Simulation summary

Crystal, Space group, Theory, Remark, Excess enthalpy over a mechanical mixture of R-3m Ba₃W₂O₉ and R-3m Sr₃W₂O₉ [meV per atom]
BaSr₂W₂O₉, No. 160, r²SCAN+D3(BJ), doubtful: it includes the strain energy of another functional's geometry, 4.154